Calculated properties

(11-20) face of alpha-AlF3, ligand transfer F* + B(CH3)3 → CH3* + BF(CH3)2, which hands CH3 to a top Al atom (originally bonded to 5 F), 1.39 nm² surface cell by r²SCAN+rVV10 (remark: this method missed its lab check on barriers) → activation energy Ea, referenced to the adsorbed state 0.47 eV, transition-state energy relative to the separated reactants -0.29 eV, transition-state energy relative to the adsorbed products 0.23 eV
Si(110), with one H on each top Si atom, etch step (*Si)(*SiH)SiCl2 + HCl(g) → (*SiH)SiCl3 + *SiH (HCl breaking the Si-Si back bond; once the site has reacted with 1 HCl), 1.25 nm² cell by HSE06-D3(BJ)//r²SCAN+rVV10 (remark: its k-points omit Γ, so the gap may be too wide; the group breaks off before the etchant binds) → calculated transition-state bandgap of the thin slab with surface states 1.17 eV
amorphous GeS2, reaction Ge-S + HCl → Ge-Cl + H-S of one molecule with one Ge-S bond, at one 2.14 Å bond picked for a low product, with the attacked Ge bonded to 3 S, and the leaving S to 2 Ge at an angle of 104° to the bond by rev-vdW-DF2 on r²SCAN+rVV10 geometries (remark: the same calculation in r2SCAN+rVV10 missed its lab check on reaction energies; a learned potential made the glass; the molecule splits at another bond first; the attacked bond doesn't fully break) → energy change on reaction, starting from the free gas and the gas-free glass (negative when favoured) -0.75 eV
MoCl2I3 + HI → MoClI4 + HCl (gas-phase protonolysis) by PW6B95-D3(BJ)//ωB97X-D3(BJ) (remark: the same calculation in ωB97M-V missed its lab check on activation energies) → enthalpy of the doublet transition state relative to the separated reactants at 298 K 18.6 kJ mol⁻¹
monoclinic HfO2(001)/amorphous SiO2 stack, Si atom (bonded to 1 F at 1.57 Å and 3 O at 1.61 to 1.67 Å; bonded to the added F; 1.4 Å into the amorphous SiO2 from the interface) at an O vacancy with added 2 F (charge 0; 0.1 Å into the amorphous SiO2 from the interface) in a stack by r²SCAN ΔSCF on HSE06 geometries (remark: atoms' shifts narrowly missed their lab check; one small model of the interface; atoms move off their sites; the frozen core made Si's shifts 12% too large in test molecules) → Si 2p BE shift vs. the same atom without the defect 0.81 eV
In-Ga-O in the amorphous phase (In:Ga at. ratio 3:1), O atom (bonded to 2 In and 2 Ga; 3.77 Å from the defect) at interstitial H (charge -1; as a hydroxyl; nearest metals Ga at 2.3 Å, In at 2.4 Å, Ga at 2.6 Å, In at 2.6 Å and In at 3.4 Å) by r2SCAN (remark: such values missed their lab check; a learned potential made the glass; it may ionize in a larger cell; metals trap two of the electrons, and in HSE06 such forms are almost never as stable as charge +1) → ¹⁷O quadrupole coupling constant (C_Q) 3.22 MHz, EFG asymmetry parameter η 0.25
amorphous oxide with a metal composition of In:Ga:Zn = 2:1:1, O atom (neighbours In at 2.07 Å (which has 5 O), In at 2.23 Å (6 O), In at 2.27 Å (6 O), In at 2.39 Å (5 O); 2.26 Å from the defect) at an O vacancy (charge +2; the missing O was bonded to 3 In and 1 Ga; nearest metals In at 2.2 Å, In at 2.3 Å, Ga at 2.4 Å, In at 2.5 Å and In at 3.3 Å), broadening of 1 eV, energy axis shifted so the ZnO peak matches experiment by LAK with a full core hole on r²SCAN geometries (remark: not checked against measurements; a learned potential made the glass) → X-ray absorption cross-section σ at O K-edge peak 1 of 2 1.16 Mb, oxygen K-edge photoabsorption cross section at peak 2 of 2 0.67 Mb
slab model of the orthorhombic Pca21 ZrO2 (111) surface (free-standing, 6 cation layers), polar axis c, 1 × (OH⁻ on +P face, H⁺ on −P face) per 46 Å² cell, 2 Al on Zr sites and 1 O vacancy per cell, dopants in the outermost cation plane on the negative side by one-shot HSE06 on r²SCAN+rVV10 orbitals and geometries (remark: not checked against measurements; includes a lasting rearrangement of the host; sensitive to the arrangement of H; the k-mesh can miss a band edge) → ionization potential (IP) on the positive-polarization side 7.29 eV, IP (P⁻ surface) 7.75 eV, electron affinity χ of the positively poled surface 2.13 eV, P− surface electron affinity 2.58 eV, calculated band gap (counting any surface states) 5.16 eV
hydroxylated α-Al2O3(0001), with 15.3 bridging OH per nm², C atom (in C4H10AlO; bonded to 2 H, O and C) of the adsorbed product of the step O-AlEt2* + H2O2 → O-AlEt(OEt)* + H2O (earlier: AlEt3 monomer binds at O-H and loses Et as C2H6), coverage 0.73 per nm² by HSE06 ΔSCF on r²SCAN+rVV10 geometries (remark: its lab check passed, but had no case like this; the product may have lower forms) → binding energy Eb of the carbon 1s level with respect to the vacuum level of the surface without adsorbates (calibrated to one measured line) 290.51 eV
Al2SbAs in P-4m2, tetragonal, point defect Cr_{Al}, alloy with an ordered atomic arrangement by DD-RSH-CAM → dNN(Cr–As) at q = 0 2.51 angstrom, Cr dopant offset from the lattice site at q = 0 0.32 angstrom, dNN(Cr–As) at q = -1 2.58 angstrom, Cr dopant offset from the lattice site at q = -1 0.14 angstrom
isolated Pd adatom on θ-TaN (0001) whose next N sites are all taken by NH by rev-vdW-DF2 (remark: the same calculation in r2SCAN+rVV10 missed its lab check on metal adatoms; an idealized termination) → adsorption energy relative to the free atom (negative = bound) -1.081 eV
Re diffusion along the coincidence interface of Mo(001) with TiN(001), periodic interface cell with 8:9 surface cells, 45° between the lattices, TiN strain -0.7% × -0.7% by PBEsol (remark: the same calculation in r2SCAN missed its lab check; an idealized interface) → relative stability of substitutional Re (energy above the lowest-energy Re state there) 0.00 eV, energy of the Re–vacancy complex on Mo sites above the most stable Re configuration there 0.90 eV, ΔE_int for Re (interstitial or interstitialcy, relative to the most stable Re state there) 1.80 eV
amorphous In-Ga oxide (In:Ga = 1:1), Ga atom (bonded to 5 O; 3.36 Å from the defect) at interstitial H (charge -1; as H on metal; nearest metals Ga at 1.8 Å, In at 2.1 Å, In at 2.3 Å, In at 3.0 Å and Ga at 3.3 Å) by r2SCAN (remark: not checked against measurements; a learned potential made the glass; usually not the lowest form at this charge; without the cell's charged background, about 0.2 eV higher per unit of positive charge; with the core hole its sign may differ) → Ga 1s binding energy shift without final-state effects, relative to the Ga average in the defect-free film 0.12 eV, initial-state Ga 1s core-level shift (CLS) from the same atom's binding energy in the pristine structure -0.02 eV
intermediate in the aqueous oxidation of the Si-H bond of Si-H on the dimer of a nine-atom cage cut from Si(100) and capped with H (a cluster model of silicon) by H2O2 with F⁻, 3 further explicit waters, etchant at 1 mol/L, its parts already together, multistep oxidation; at this point: adduct by ωB97M-V/SMD//B3LYP-D4 → Wiberg bond order (WBO) of the silicon–hydrogen bond to the leaving group 0.89, net atomic charge of the silicon centre from intrinsic atomic orbitals 0.39 e, IAO charge on the leaving H -0.15 e, Wiberg bond index (WBI) for the new Si-O bond 0.36
hexagonal La2O3 in P-3m1, vacancy of O next to interstitial H, charge -3, spin 1, on the O site with 4 La at a mean 2.39 Å, about C3v symmetry, nucleus: La with 6 O at 2.41 to 2.87 Å, 3.71 Å from the atom with the most spin by DD-PBE0 on HSE06 geometries (remark: not fully relaxed) → N↑ − N↓ in the atom's Voronoi cell 0.124 electrons
bare monoclinic HfO2(-111), O atom (bonded to C, and to Hf of the surface; O-C 1.27 Å, O-surface Hf 2.20 Å) of intact adsorbed dicobalt hexacarbonyl tert-butylacetylene, coverage 0.76 per nm² by r²SCAN ΔSCF on r²SCAN+rVV10 geometries (remark: not checked against measurements; at best metastable, as a reacted form is lower) → core-level O 1s binding-energy shift (relative to O bonded to C in gaseous CCTBA) -3.05 eV, initial-state part of the O 1s shift (relative to O bonded to C in gaseous CCTBA) -1.87 eV, final-state (screening) part of the O 1s shift (relative to O bonded to C in gaseous CCTBA) -1.18 eV